Crystal, Symmetry, Functional, Result
Mo2O2(PO4)(P2O7), Cc, r2SCAN+U shifted to the HSE06 gap, "refractive index (589 nm, nearly ⊥ bc plane) 1.83; 589 nm refractive index for polarization 6° off the c-axis 1.83; refractive index for 589 nm light polarised parallel to the b-axis 1.91"
monoclinic TlNbOI4, C2, r2SCAN+rVV10 shifted to the HSE06 gap, 589 nm refractive index for polarization 25° off the c-axis 2.48; index of refraction at 41° to the a-axis for a wavelength of 589 nm 2.90; refractive index for 589 nm light polarised parallel to the b-axis 2.79
monoclinic C4H5F2NO2, P2_1/c, r2SCAN+rVV10 shifted to the HSE06 gap, index of refraction at 11° to the a-axis for a wavelength of 589 nm 1.54; 589 nm refractive index for polarization 16° off the c-axis 1.58; refractive index for 589 nm light polarised parallel to the b-axis 1.62
triclinic FeZrF6, P-1, r2SCAN+U shifted to the HSE06 gap, principal refractive index at 589 nm (37° from b) 1.49; index of refraction at 42° to the a-axis for a wavelength of 589 nm 1.51; 589 nm refractive index for polarization 44° off the c-axis 1.51
monoclinic NaAc2InTe4, P2/m, r2SCAN+rVV10 shifted to the HSE06 gap, refractive index at 589 nm for light polarized nearly perpendicular to the ab plane 3.16; index of refraction at 8° to the a-axis for a wavelength of 589 nm 3.20; refractive index for 589 nm light polarised parallel to the b-axis 3.22
rhombohedral NaLi2LaCl6, R3, r2SCAN shifted to the HSE06 gap, ordinary-ray index of refraction at a wavelength of 589 nm 1.69; refractive index nc at 589 nm 1.68
monoclinic CuHF3, P2_1/c, r2SCAN shifted to the HSE06 gap, refractive index for 589 nm light polarised parallel to the b-axis 1.45; index of refraction at 18° to the a-axis for a wavelength of 589 nm 1.49; 589 nm refractive index for polarization 15° off the c-axis 1.54
orthorhombic Fr3BrF2, Immm, r2SCAN+rVV10 shifted to the HSE06 gap, refractive index at 589 nm for light polarized along a 1.65; refractive index for 589 nm light polarised parallel to the b-axis 1.65; refractive index nc at 589 nm 1.64
monoclinic Ba2SnOF6, Cc, r2SCAN shifted to the HSE06 gap, "RI (589 nm, ⊥ bc plane) 1.57; refractive index for 589 nm light polarised parallel to the b-axis 1.58; refractive index nc at 589 nm 1.60"
trigonal CsAgIn2Br8, P-3, r2SCAN+rVV10 shifted to the HSE06 gap, ordinary-ray index of refraction at a wavelength of 589 nm 1.97; refractive index nc at 589 nm 1.94
hexagonal Cd5(AsO4)3Cl, P6_3/m, r2SCAN shifted to the HSE06 gap, ordinary-ray index of refraction at a wavelength of 589 nm 1.92; refractive index nc at 589 nm 1.90
monoclinic ordered CsBr0.4Cl0.6, C2/m, r2SCAN+rVV10 shifted to the HSE06 gap, refractive index for 589 nm light polarised parallel to the b-axis 1.61; 589 nm refractive index for polarization 52° off the c-axis 1.62; index of refraction at 15° to the a-axis for a wavelength of 589 nm 1.63
CdV2(P2O7)2, P-1, r2SCAN+U shifted to the HSE06 gap, 589 nm refractive index for polarization 48° off the c-axis 1.71; principal refractive index at 589 nm (48° from b) 1.75; 589 nm refractive index for polarization 44° off the c-axis 1.80
triclinic C17H18O, P-1, r2SCAN+rVV10 shifted to the HSE06 gap, 589 nm refractive index for polarization 47° off the c-axis 1.61; index of refraction at 4° to the a-axis for a wavelength of 589 nm 1.84; principal refractive index at 589 nm (43° from b) 1.97
trigonal FrCu3S2, P-3m1, r2SCAN+rVV10 shifted to the HSE06 gap, ordinary-ray index of refraction at a wavelength of 589 nm 2.51; refractive index nc at 589 nm 2.10
trigonal NaDy(SO4)2·H2O, P3_121, r2SCAN shifted to the HSE06 gap, ordinary-ray index of refraction at a wavelength of 589 nm 1.61; refractive index nc at 589 nm 1.65
CsAcF4, P4/mmm, r2SCAN shifted to the HSE06 gap, ordinary-ray index of refraction at a wavelength of 589 nm 1.53; refractive index nc at 589 nm 1.52
hexagonal LiBa2CuAs2, P-6m2, r2SCAN+rVV10 shifted to the HSE06 gap, ordinary-ray index of refraction at a wavelength of 589 nm 4.35; refractive index nc at 589 nm 3.81
tetragonal BaAu2Te2, I4_1/amd, r2SCAN+rVV10 shifted to the HSE06 gap, ordinary-ray index of refraction at a wavelength of 589 nm 2.79; refractive index nc at 589 nm 3.08
orthorhombic NaInSiS4, Cmcm, r2SCAN shifted to the HSE06 gap, refractive index at 589 nm for light polarized along a 2.10; refractive index for 589 nm light polarised parallel to the b-axis 2.27; refractive index nc at 589 nm 2.30
triclinic CuWO4, P-1, r2SCAN shifted to the HSE06 gap, index of refraction at 30° to the a-axis for a wavelength of 589 nm 2.02; 589 nm refractive index for polarization 36° off the c-axis 2.20; principal refractive index at 589 nm (23° from b) 2.39
triclinic C20H13ClS, P-1, r2SCAN+rVV10 shifted to the HSE06 gap, principal refractive index at 589 nm (32° from b) 1.87; 589 nm refractive index for polarization 55° off the c-axis 2.25; index of refraction at 42° to the a-axis for a wavelength of 589 nm 2.30
hexagonal CaNiO3, P6_3/mmc, r2SCAN+U shifted to the HSE06 gap, ordinary-ray index of refraction at a wavelength of 589 nm 2.58; refractive index nc at 589 nm 2.87
monoclinic Na2FeAtO6, P2_1/c, r2SCAN+U shifted to the HSE06 gap, index of refraction at 26° to the a-axis for a wavelength of 589 nm 3.29; refractive index at 589 nm for light polarized nearly perpendicular to the ab plane 3.34; principal refractive index at 589 nm (27° from b) 3.38